Computed values

Within r2SCAN on HSE06 geometries, a nearest-neighbor B_Ga–Zn_Ga pair in wurtzite GaN in P6_3mc (charge 0, spin 1/2, about C1 symmetry, nucleus: Ga with 4 N at 1.94 to 1.96 Å, 3.5 Å from the atom with the most spin) is found to have a ⁶⁹Ga quadrupole coupling constant of 3.59 MHz and an atomic spin population (Voronoi partitioning) of -0.002 electrons.